Computed values

Crystal & Space group & Theory & Density of states N(E) averaged over approximately EF ± 0.4 eV [states/eV per atom] & Highest Γ-point phonon frequency of the simulation cell [cm^-1] & Alloy formation enthalpy from the P6222 parent compounds VGe2 and VSi2 [meV atom⁻¹] \\
\hline
V3Si2Ge4 & C2, #5 & r2SCAN & 0.470 & 358.3 & 29.47 \\